When tricopper antimonide (Cu₃Sb) (space group Fm3̄m) is calculated with r²SCAN, the 3d-projected local density of states at the Fermi level per eV per copper atom is 0.081, the 5s-projected local density of states at the Fermi level per eV per antimony atom is 0.068 and the 5p-projected local density of states at the Fermi level per eV per antimony atom is 0.31.